DFT (LDA) gives a 2D sheet of ZrSn₂S₄Se₂ (space group C2/m, #12) (1 ML) a theoretical band gap Eg of 0.59 eV.